At the DFT (r2SCAN) level, SiW [P4/nmm] shows an average DOS within approximately ±0.4 eV of the Fermi level of 0.263 states/eV per atom.